Simulation summary

crystal & case & method & zero-point vibrational energy (ZPVE) [eV] \\
\hline
gaseous GeHI & name: iodogermylene & ωB97X-D3(BJ) & 0.181 \\